PBEsol run on RbPrSe2 (rubidium praseodymium selenide) [R-3m], biaxially strained by +2.4% in the (10-10) plane finished: calculated band gap = 0.00 eV
HSE06 run on intermetallic TiWPt2Al4 [Pmm2], biaxially strained by -3% in the (001) plane finished: DOS within ~0.2 eV of EF = 0.288 states/eV per atom
HSE06 run on La3YSc2O9 (lanthanum yttrium scandium oxide) [P3m1], keeping the La3YLu2O9 lattice finished: conduction-band effective mass = 1.24 m_e
r²SCAN run on Ba4Hf3Te10 (barium hafnium telluride) [I4/mmm] finished: formation energy per atom = -1.39 eV/atom
PBEsol run on SnGe [P63mc] finished: DOS within ~0.2 eV of EF = 0.043 states/eV per atom, energy difference ΔE with respect to the Amm2 phase = -67.44 meV per atom
MACE-MPA-0 (machine-learned potential) run on intermetallic Ba2Pd3 [R-3m] (remark: without LO-TO splitting) finished: top zone-centre optical mode = 156 1/cm
PET-OMat-S (machine-learned potential) run on Ta2Co2Al [P4/mbm], +1.5% biaxial strain in the (001) plane finished: strain energy per atom = 5.304 meV per atom, half-trace of the in-plane stress tensor (compression negative) = 4.071 GPa
r2SCAN+rVV10 run on WPtNi2Al4 [R3m], +2.25% uniaxial strain along [11-20] finished: mean atomic volume = 13.3 Å3/atom
r²SCAN run on Zr2CoPdSi2 [C2/m] finished: elastic Debye temperature θD = 506.3 K
HSE06 run on InAlPAs [P3m1], keeping the InAlPSb lattice finished: calculated direct band gap = 0.832 eV
LDA run on Sc4BSb2 [I4/mmm] finished: DOS within ~0.2 eV of EF = 0.705 states/eV per atom
r²SCAN run on intermetallic Ba5Sr3Ca2Zn2 [I4mm], I4mm-type order, 29% pairs of dissimilar atoms finished: formation energy per atom = -0.04 eV/atom